Computed values

[r2SCAN+rVV10] CoCp(CO)2 adsorbed on amorphous HfO2 with 6.7 F per nm², adsorbed without dissociation, 0.84/nm² (remark: one small patch, and a learned potential made the glass; the surface is metastable, as it has a lower form): deformation energy of the surface = 0.34 eV, deformation energy of the adsorbate = 0.03 eV, interaction energy of the deformed adsorbate and surface = -1.67 eV, nonlocal dispersion term of the adsorption energy = -0.64 eV